First-principles data

Formula, Space group, Case, Method, Result
trigonal Ga₂LaSi₂, "P3̄m1, No. 164", "Sb incorporated on the Si sublattice (Sb(Si)), site fraction 1/18", LDA, density of states within about 0.4 eV of the Fermi level 0.376 states/eV per atom
MoNi2Si3, R3m, "(11-20) surface, 5.6 Å film", r2SCAN, surface energy 2.0 J/m²